{"compound": "amorphous InGaZnO4", "system": "In atom (with a share of the trapped electrons; neighbours O at 2.13, 2.20, 2.29 and 2.33 Å; nearest metal Zn at 2.66 Å; 1.62 Å from the defect) at an O vacancy (charge 0; the missing O was bonded to 1 In, 2 Ga and 1 Zn; nearest metals In at 1.6 Å, Zn at 2.0 Å, Ga at 2.3 Å, Ga at 2.5 Å and Ga at 2.8 Å)", "method": "LAK on r2SCAN geometries", "remark": "such values missed their lab check, which had only other elements; a learned potential made the glass", "indium-115 quadrupolar coupling C_Q [MHz]": -149, "asymmetry η_Q of the quadrupole coupling tensor": 0.44}